First-principles data

LAK on r2SCAN geometries gives an O atom (bonded to 2 In and 2 Ga; 4.00 Å from the defect) at an O vacancy with one H 6.8 Å away (charge +1; as H on metal; the missing O was bonded to 2 In, 1 Ga and 1 Zn; the metals nearest to the vacant site are Zn at 1.9 Å, In at 1.9 Å, Ga at 2.3 Å, In at 2.5 Å and In at 3.4 Å) in amorphous indium gallium zinc oxide with an atomic ratio of In:Ga:Zn = 3:2:1 (remark: such values missed their lab check; a learned potential made the glass; includes a lasting rearrangement of the glass) a ¹⁷O C_Q of -3.58 MHz.
HSE06 on r2SCAN geometries predicts that an O atom (bonded to 3 Ga; 3.01 Å from the defect) at interstitial H (charge -1; as a hydroxyl; nearest metals Ga at 2.4 Å, Ga at 2.6 Å, Zn at 2.7 Å, Ga at 3.0 Å and Ga at 3.2 Å) in amorphous GaZnO_x (Ga/Zn = 5/1) (remark: such values missed their lab check; a learned potential made the glass; metals trap two of the electrons; includes a lasting rearrangement of the glass) has a ¹⁷O C_Q of 5.17 MHz.
r2SCAN with semicore states predicts that an O atom (bonded to 1 In and 2 Ga at 1.86 to 2.01 Å) in amorphous In-Ga oxide (In:Ga = 2:1) (defect-free, quenched sample 6) (remark: such values missed their lab check; a learned potential made the glass) has a ¹⁷O C_Q of 4.52 MHz.
LAK on r2SCAN geometries predicts that an O atom (bonded to 4 In at 2.13 to 2.28 Å) (the lower in coupling of 2 such) in amorphous indium gallium zinc oxide with an atomic ratio of In:Ga:Zn = 10:1:1 (quenched, defect-free, sample ID 6) (remark: such values missed their lab check; a learned potential made the glass) has a ¹⁷O C_Q of -1.72 MHz.
DFT-r2SCAN gives an O atom (bonded to 1 In, 1 Ga and 1 Zn; to 1 In, 2 Ga and 1 Zn without the defect; 3.73 Å from the defect) at an O vacancy holding two H (charge 0; as two H on metals; the missing O was bonded to 2 Ga and 1 Zn; nearest metals Ga at 1.8 Å, Ga at 2.4 Å, Zn at 2.6 Å, Ga at 3.0 Å and Ga at 3.6 Å) in amorphous In-Ga-Zn oxide (In:Ga:Zn = 1:4:1) (remark: such values missed their lab check; a learned potential made the glass; includes a lasting rearrangement of the glass) a ¹⁷O C_Q of 3.59 MHz and an EFG asymmetry parameter η of 0.38.
LAK on r2SCAN geometries gives an O atom (bonded to 2 Ga and 1 Zn at 1.83 to 1.94 Å) in amorphous GaZnO_x (Ga/Zn = 2/1) (quenched, defect-free, sample ID 5) (remark: such values missed their lab check; a learned potential made the glass) a ¹⁷O C_Q of 4.85 MHz.
LAK on r2SCAN geometries gives an O atom (bonded to 2 In and 1 Zn at 1.89 to 2.16 Å) in amorphous In-Zn oxide (In:Zn = 2:1) (defect-free, quenched sample 4) (remark: such values missed their lab check; a learned potential made the glass) a ¹⁷O C_Q of 3.22 MHz.
LAK on r2SCAN geometries gives an O atom (bonded to 3 Ga at 1.82 to 1.94 Å) (the higher in coupling of 2 such) in Ga2O3 in the amorphous phase (quenched, defect-free, sample ID 8) (remark: such values missed their lab check; a learned potential made the glass) a ¹⁷O C_Q of 6.32 MHz.
LAK on r2SCAN geometries gives an O atom (bonded to 1 In and 2 Ga; 2.82 Å from the defect) at interstitial H (charge -1; as H on metal; nearest metals Zn at 1.7 Å, In at 1.9 Å, Zn at 2.5 Å, Ga at 2.9 Å and In at 3.2 Å) in amorphous indium gallium zinc oxide with an atomic ratio of In:Ga:Zn = 5:1:3 (remark: such values missed their lab check; a learned potential made the glass; usually not the lowest form at this charge) a ¹⁷O C_Q of 5.34 MHz.
HSE06 on r2SCAN geometries predicts that an O atom (bonded to 1 Ga and 2 Zn; 3.01 Å from the defect) at interstitial H (charge -1; as H on metal; nearest metals Zn at 1.7 Å, Ga at 1.8 Å, Zn at 2.2 Å, Zn at 3.0 Å and Zn at 3.1 Å) in amorphous GaZnO_x (Ga/Zn = 1/5) (remark: such values missed their lab check; a learned potential made the glass; usually not the lowest form at this charge; the sign means little, as η is near 1) has a ¹⁷O C_Q of 3.22 MHz.
LAK on r2SCAN geometries predicts that an O atom (bonded to 4 Zn; 3.13 Å from the defect) at an O vacancy (charge +2; the missing O was bonded to 1 Ga and 2 Zn; nearest metals Zn at 2.0 Å, Ga at 2.0 Å, Zn at 2.2 Å, Ga at 3.2 Å and Zn at 3.2 Å) in amorphous GaZnO_x (Ga/Zn = 1/2) (remark: such values missed their lab check; a learned potential made the glass; includes a lasting rearrangement of the glass) has a ¹⁷O C_Q of 2.89 MHz.
LAK on r2SCAN geometries predicts that an O atom (bonded to 4 In; 3.52 Å from the defect) at an O vacancy holding one H (charge +1; as H on metal; the missing O was bonded to 1 In and 2 Ga; nearest metals Ga at 1.7 Å, Ga at 2.2 Å, In at 2.3 Å, In at 3.0 Å and Zn at 3.4 Å) in amorphous indium gallium zinc oxide with an atomic ratio of In:Ga:Zn = 2:1:1 (remark: such values missed their lab check; a learned potential made the glass) has a ¹⁷O C_Q of 2.01 MHz.